Zr9W4Fe (space group P6_3/mmc, No. 194) by r²SCAN -> formation energy per atom -0.01 eV per atom
Li3LaBi2 (space group P-3m1, No. 164) by r²SCAN+rVV10 -> formation energy per atom -0.88 eV per atom